First-principles data

[r2SCAN] Nb3GeC2 [P6_3/mmc], (10-10)-oriented surface (remark: on (10−10), O next to Nb, H to C and Nb): r2SCAN E_act for surface dissociation of H2O (gas-phase initial state) = 0.02 eV, r2SCAN activation energy for dissociation of adsorbed H2O = 0.74 eV, TS energy for H2O bond scission calculated with the r2SCAN meta-GGA = 0.02 eV